The (001) face of stannous sulfide (SnS) [P4/nmm] (5.7 Å film) was studied in HSE06, where its electron affinity equals 2.9 eV. In experiments on SnS (Pnma), the electron affinity is 3.65 eV (single crystal, 300 K, XPS and IPES).
Within PBEsol+D3, the (001) surface of CsAuTeSe2 [C2/c] (14.5 Å film) is found to have an electron affinity of 3.3 eV.
Within r2SCAN, a sheet of ZrSeTe is found to have an electron affinity of 4.9 eV.
the BeZn2Se2Te(11-20) surface [P3m1] (8.0 Å film) was studied in PBEsol, where its electron affinity equals 3.5 eV.
S replacing Se (SSe) (next to 2 Hf and 1 Te) in a sheet of HfTeSe4 (1 in 24) was studied in r2SCAN, where its electron affinity equals 4.6 eV.
Within HSE12s, the (11-20) surface of Na2Li2SrP2 [R-3m] (4.4 Å film) is found to have an electron affinity of 2.1 eV.
the CdZnS2(010) surface [Pmc2_1] (20.6 Å film) was studied in HISS, where its electron affinity equals 3.7 eV.
Within r2SCAN+D3(BJ)-ATM, the (100) surface of ZnAs2 [P43212] (8.0 Å film) is found to have an electron affinity of 4.4 eV.
Within LDA, the YInSnBr6(11-20) surface [P312] (11.1 Å film) is found to have an electron affinity of 3.4 eV.
the orthorhombic BaCu2Se2(001) surface (10.6 Å film) was studied in r2SCAN, where its electron affinity equals 2.0 eV.
Within HSE06, the ScSeS(100) surface [P-1] (11.2 Å film) is found to have an electron affinity of 3.5 eV.
Within HSE06, the (110) surface of NaO [Cmce] (10.7 Å film) is found to have an electron affinity of 1.0 eV.
Within HSE06, the TiMo2SiC4(11-20) surface [P3m1] (8.3 Å film) (remark: doubtful: this k-mesh is coarse for a metal) is found to have an electron affinity of 4.0 eV.
Within PBEsol+D3, the (010) surface of Cd2Zn3Se2Te3 [Cm] (4.3 Å film) is found to have an electron affinity of 3.0 eV.
Within PBEsol, the Tl2HSBr(100) surface [P2_1/m] (12.0 Å film) is found to have an electron affinity of 3.0 eV.
the HgZn4STe4(100) surface [Imm2] (4.3 Å film) was studied in r2SCAN, where its electron affinity equals 3.2 eV.